Calculated properties

Crystal, Space group, Theory, Remark, Mixing enthalpy with respect to P63/mmc MoCo3 and P63/mmc MoPt3 [meV per atom]
MoCoPt2 intermetallic, "Cmcm, No. 63", DFT-LDA, doubtful: it includes the strain energy of another functional's geometry, 34.12